First-principles data

Formula & Case & Method & Remark & Result \\
\hline
iridium in place of an nickel atom in amorphous Ni$_{60}$Nb$_{40}$ & mean value over the sites sampled & r²SCAN & not checked against measurements; a learned potential made the glass; only 2 sites gave a value; sites were chosen for an easy hop of the host's atom & vacancy binding energy, E$_b$, with a neighbouring Ni vacancy (positive if attractive) 0.16 eV; vacancy exchange barrier with a neighboring Ni vacancy 0.47 eV \\
atomic Cl adsorbed on Al-terminated θ-CuAl2(001) precovered with 5.5 Cl per nm² & slab cell with a surface area of 1.46 nm² & RPBE//rev-vdW-DF2 & the same calculation in rev-vdW-DF2 missed its lab check on clean surfaces & binding energy to the surface (negative if bound) -2.85 eV; weakening of adsorption relative to the clean surface (positive if weaker) 0.73 eV \\
amorphous indium gallium zinc oxide with an atomic ratio of In:Ga:Zn = 2:2:1 & Ga atom (neighbours O at 1.89, 1.97, 1.99, 2.06 and 2.07 Å; H at 1.78 Å; nearest metal In at 3.10 Å; 1.78 Å from the defect) at interstitial H (charge -1; as H on metal; nearest metals Ga at 1.8 Å, In at 2.0 Å, In at 2.7 Å, In at 3.0 Å and Ga at 3.0 Å) & LAK on r2SCAN geometries & such values missed their lab check; a learned potential made the glass; usually not the lowest form at this charge & ⁷¹Ga quadrupolar coupling constant C_Q 14.9 MHz; quadrupolar asymmetry parameter η$_Q$ 0.66 \\
decomposition of *Si$_3$H$_8$ to *SiH$_3$SiH$_2$ and *SiH$_3$ over ScSi(010) terminated by both Sc and Si (lattice constants c < a < b) & - & optB88-vdW//rev-vdW-DF2 & not checked against measurements & reaction energy at infinite separation of the adsorbed species -0.70 eV \\